Calculated properties

Task: estimate the r2SCAN+rVV10 result for CuTe2Cl (P21/c, #14).
Answer: electrons per atom (filled shells, Cl 3p) 5.6 and band centre from the valence band top (filled shells, Cl 3p) -3.58 eV

Q: What does r²SCAN give for Y14Ge4O29F5 (P1, #1)?
A: The electrons per atom (filled shells, O 2p) is 4.9, the band centre from the valence band top (filled shells, O 2p) is -1.86 eV, the electrons per atom (filled shells, F 2p) is 5.6 and the band centre from the valence band top (filled shells, F 2p) is -3.88 eV.

Q: What does r²SCAN give for BiSr2K3O6 (C2/m, #12)?
A: The electrons per atom (filled shells, O 2p) is 5.2 and the band centre from the valence band top (filled shells, O 2p) is -0.88 eV.

Task: estimate the r2SCAN+U result for CoTi(PO4)2 (P-1).
Answer: electrons per atom (filled shells, O 2p) 5.0 and band centre from the valence band top (filled shells, O 2p) -3.65 eV

Task: estimate the r²SCAN result for PdSc3 (Cmcm, #63).
Answer: electrons per atom (filled shells, Sc 3d) 1.8, band centre from the Fermi level (filled shells, Sc 3d) -1.29 eV, electrons per atom (filled shells, Pd 4d) 9.3 and band centre from the Fermi level (filled shells, Pd 4d) -3.84 eV

Task: estimate the r²SCAN result for Zn2RhLa8 (C2/m, #12).
Answer: electrons per atom (filled shells, La 5d) 2.4, band centre from the Fermi level (filled shells, La 5d) -1.23 eV, electrons per atom (filled shells, La 4f) 0.1, band centre from the Fermi level (filled shells, La 4f) -1.02 eV, electrons per atom (filled shells, Rh 4d) 8.3 and band centre from the Fermi level (filled shells, Rh 4d) -2.53 eV

Q: What does r²SCAN give for Sr2LaTaN4 (Pmn21)?
A: The electrons per atom (filled shells, La 5d) is 1.7, the band centre from the valence band top (filled shells, La 5d) is -2.00 eV, the electrons per atom (filled shells, La 4f) is 0.2, the band centre from the valence band top (filled shells, La 4f) is -1.38 eV, the electrons per atom (filled shells, Ta 5d) is 3.1 and the band centre from the valence band top (filled shells, Ta 5d) is -2.49 eV.

Q: What does r²SCAN give for RbGe3NbO9 (P-6c2)?
A: The electrons per atom (filled shells, Rb 4p) is 6.0, the band centre from the valence band top (filled shells, Rb 4p) is -8.06 eV, the electrons per atom (filled shells, Ge 4s) is 0.5, the band centre from the valence band top (filled shells, Ge 4s) is -7.30 eV, the electrons per atom (filled shells, Ge 4p) is 0.9 and the band centre from the valence band top (filled shells, Ge 4p) is -4.02 eV.

Task: estimate the r²SCAN result for TiPt6Zn (P4/mmm).
Answer: electrons per atom (filled shells, Ti 3d) 2.8, band centre from the Fermi level (filled shells, Ti 3d) -3.04 eV, electrons per atom (filled shells, Pt 5d) 9.0, band centre from the Fermi level (filled shells, Pt 5d) -3.60 eV, electrons per atom (filled shells, Zn 3d) 10 and band centre from the Fermi level (filled shells, Zn 3d) -7.15 eV

Q: What does r²SCAN give for KPaP2O8 (P-3, #147)?
A: The electrons per atom (filled shells, P 3p) is 1.0, the band centre from the valence band top (filled shells, P 3p) is -4.70 eV, the electrons per atom (filled shells, O 2p) is 4.8 and the band centre from the valence band top (filled shells, O 2p) is -2.60 eV.

Q: What does r²SCAN give for GaNi10B3 (Fm-3m, #225)?
A: The electrons per atom (filled shells, Ni 3d) is 8.8, the band centre from the Fermi level (filled shells, Ni 3d) is -2.02 eV, the electrons per atom (filled shells, Ga 4s) is 1.3, the band centre from the Fermi level (filled shells, Ga 4s) is -7.36 eV, the electrons per atom (filled shells, Ga 4p) is 2.6 and the band centre from the Fermi level (filled shells, Ga 4p) is -3.92 eV.

Q: What does r2SCAN+U give for BaNp4O12 (C2/m)?
A: The electrons per atom (filled shells, O 2p) is 4.5 and the band centre from the valence band top (filled shells, O 2p) is -2.84 eV.